Computed values

Crystal  Method  Shortest distance across [Å]  Interface dipole [eV]
WC (11-20) (P-6m2) on MnTe (10-12) (P63/mmc)  r2SCAN+rVV10  1.91  0.18
TmTl (111) (Pm-3m) on BaS (100) (Fm-3m)  r2SCAN+rVV10  2.67  1.07
PtTe (0001) (R-3m) on Cu2O (111) (Pn-3m)  r2SCAN+rVV10  2.51  -0.08
Ti3AlN (100) (Pm-3m) on InGaSb2 (001) (P-4m2) [zincblende (100)]  r2SCAN+rVV10  2.75  -0.45
YSi2 (11-20) (P6/mmm) on Cu3AsS4 (010) (Pmn21)  r2SCAN+rVV10  2.11  -1.24
Pm-3n W(110) on P-31m SrSb2O6(10-11)  r2SCAN+rVV10  1.77  -0.94
Au (111) (Fm-3m) on MgTe (10-10) (P63mc)  r2SCAN+rVV10  2.66  0.32
Cu3Al (100) (Pmmn) on CdBr2 (0001) (P63mc) [4H polytype]  r2SCAN+rVV10  3.14  0.49
Ta4AlC3 (0001) (P63/mmc) on Sr2PdO3 (001) (Immm)  r2SCAN+rVV10  1.74  1.92
RuAl (111) (Pm-3m) on CaZn2P2 (0001) (P-3m1)  r2SCAN+rVV10  2.45  0.25
Pd7Se4 (100) (P21212) on HfZrO4 (001) (P-1) [baddeleyite (001)]  r2SCAN+rVV10  2.18  -0.02
Im-3m Ta(110) on I-42d CuGaS2(101)  r2SCAN+rVV10  2.39  -0.10
CuSe2 (101) (Pnnm) on GeSe (100) (Pnma)  r2SCAN+rVV10  3.10  0.42
TaSi2 (10-10) (P6422) on Te3SeO8 (001) (P-1)  r2SCAN+rVV10  1.63  -1.16
Ra (100) (Im-3m) on Ba3SiO5 (001) (I4/mcm)  r2SCAN+rVV10  2.66  2.80
W2C (101) (Pbcn) on La2O3 (01-11) (P-3m1)  r2SCAN+rVV10  1.97  2.43